Computed values

Crystal  Symmetry  Method  Real part ε<sub>1</sub> of the complex permittivity for 633 nm light  Im(ε) at 633 nm
WMoNi2  Pm  r2SCAN meta-GGA  4.8  30